First-principles data

DFT (PBE) gives MnTiSr2O6 in Fm-3m, No. 225 ((001) biaxial strain, ε = +2.4%) a total magnetic moment per atom of 0.3 μB per atom. DFT (PBE) gives Os2VLa2B2 in C2/c, No. 15 a total magnetic moment per atom of 0.0 μB per atom. DFT (PBE) gives CrCsP2Te7 in C2, No. 5 (+1% [100] uniaxial strain) a total magnetic moment per atom of 0.3 μB per atom. DFT (PBEsol) predicts that Ni3Co3Fe2 in Pmmm, No. 47 ((001) biaxial strain, ε = +1.5%) has a total magnetic moment per atom of 1.5 μB per atom.